Computed values

Calculations on Ti5RuFe4 (P4/mmm) with hybrid DFT (HSE06) (remark: doubtful: it includes the strain energy of another functional's geometry) yield a ΔEf of -0.20 eV/atom.
With r²SCAN+rVV10, we obtain for a nanosheet of Hf5SSe8Te (#8) (2 layers) an ionisation energy of 5.75 eV.